Calculated properties

According to PBE0-D3(BJ)//ωB97X-D3(BJ), the gas-phase dissociative ionization e⁻ + WCl5(OSiMe3) → WCl5⁺ + OSiMe3 + 2 e⁻ (remark: not checked against measurements) has a minimum energy thermochemically required for the reaction at 0 K of 12.05 eV.

At the ωB97M-V//ωB97X-D3(BJ) level, the gas-phase dissociative electron attachment e⁻ + V(OH)(OEt)3 → V(OH)(OEt)2 + OEt⁻ (remark: not checked against measurements) shows a minimum energy thermochemically required for the reaction at 0 K of 1.76 eV.

According to CCSD(T)//ωB97X-D3(BJ), the gas-phase dissociative electron attachment e⁻ + BMe2(CH2tBu) → BMe2 + CH2tBu⁻ (remark: not checked against measurements) has a minimum energy thermochemically required for the reaction at 0 K of 4.10 eV.

According to CCSD(T)//ωB97X-D3(BJ), the gas-phase ion-pair formation e⁻ + SiEt(OMe)3 → SiEt(OMe)2⁺ + OCH3⁻ + e⁻ (remark: not checked against measurements) has a minimum energy thermochemically required for the reaction at 0 K of 9.64 eV.

According to CCSD(T)//ωB97X-D3(BJ), the gas-phase ion-pair formation e⁻ + V(NMe2)2 → V(NMe2)⁻ + NMe2⁺ (rearranged) + e⁻ (remark: not checked against measurements) has a minimum energy thermochemically required for the reaction at 0 K of 8.50 eV.

According to B2GP-PLYP-D3(BJ)//ωB97X-D3(BJ), the gas-phase dissociative electron attachment e⁻ + MoCl5(OSiMe3) → MoCl4(OSiMe3) + Cl⁻ (remark: not checked against measurements) has a minimum energy thermochemically required for the reaction at 0 K of -1.88 eV.

According to B2GP-PLYP-D3(BJ)//ωB97X-D3(BJ), the gas-phase dissociative ionization e⁻ + As(OH)(OiPr)2 → As(OiPr)2⁺ + OH + 2 e⁻ (remark: not checked against measurements) has a minimum energy thermochemically required for the reaction at 0 K of 10.35 eV.

According to ωB97M-V//ωB97X-D3(BJ), the gas-phase dissociative ionization e⁻ + Mo(vtms)(CO)5 → Mo(vtms)(CO)4⁺ + CO + 2 e⁻ (vtms: vinyltrimethylsilane) (remark: not checked against measurements; far from the other functionals; a structure keeps a stray imaginary mode) has a minimum energy thermochemically required for the reaction at 0 K of 8.24 eV.

According to CCSD(T)//ωB97X-D3(BJ), the gas-phase dissociative ionization e⁻ + SnMe3(NHMe) → SnMe3 + NHMe⁺ (rearranged) + 2 e⁻ (remark: not checked against measurements) has a minimum energy thermochemically required for the reaction at 0 K of 9.01 eV.

According to CCSD(T)//ωB97X-D3(BJ), ion-pair production in the gas phase (e + TaCl$_5$(AsH$_3$) → AsH$_3$⁺ + TaCl$_5$⁻ + e) (remark: not checked against measurements) has a minimum energy thermochemically required for the reaction at 0 K of 7.58 eV.

At the B2GP-PLYP-D3(BJ)//ωB97X-D3(BJ) level, the gas-phase dissociative electron attachment e⁻ + CoCp(CO)(SMe2) → Co(CO)(SMe2) + Cp⁻ (remark: not checked against measurements; the double hybrid and the other functionals disagree; a ground state's spin is unsure; spin-contaminated; an electronic state is unsure) shows a minimum energy thermochemically required for the reaction at 0 K of 2.87 eV.

At the ωB97M-V//ωB97X-D3(BJ) level, the gas-phase ion-pair formation e⁻ + AlMe2(hmds) → AlMe2⁺ + hmds⁻ + e⁻ (hmds: bis(trimethylsilyl)amido) (remark: not checked against measurements) shows a minimum energy thermochemically required for the reaction at 0 K of 8.36 eV.